DD-r2SCAN gives a Zr<sub>Hf</sub>-H<sub>i</sub> pair in m-HfO<sub>2</sub> (spin state with total moment 1 μB for defect charge 0 and 0 μB for defect charge -1, metastable form of the defect at charge 0) (remark: one charge is never the lowest (negative U); such barriers missed their lab check, and real ones can be far lower) a height of the crossing point above the initial-state minimum in the configuration coordinate diagram, electron capture at q = 0 of 0.36 eV and an E<sub>b</sub> (Marcus), electron capture, q = 0 of 0.31 eV.

HSE06 hybrid DFT predicts that Rh on Si's site in β-Si3N4 (P63/m) (net spin 0 μB at charge +1 and 1 μB at charge 0) (remark: such barriers missed their lab check, and real ones can be far lower) has a classical h⁺ capture barrier (CCD curve crossing, q<sub>initial</sub> = 0) of 0.08 eV and a Marcus hole-capture barrier, q = 0 of 0.06 eV.

HISS gives interstitial Ir in wurtzite GaN (P63mc) (net spin 0 μB at charge +1 and 1 μB at charge 0) (remark: a lower electronic state was found; such barriers missed their lab check, and real ones can be far lower) a classical h⁺ capture barrier (CCD curve crossing, q<sub>initial</sub> = 0) of 1.32 eV and a Marcus hole-capture barrier, q = 0 of 0.39 eV.

HISS gives an As<sub>Si</sub>-C<sub>Si</sub> pair in diamond cubic Si (Fd-3m) (spin magnetic moments of 0 and 1 μB in charge states +1 and 0, respectively) (remark: the pair isn't bound at some charges; such barriers missed their lab check, and real ones can be far lower) a classical h⁺ capture barrier (CCD curve crossing, q<sub>initial</sub> = 0) of 0.00 eV.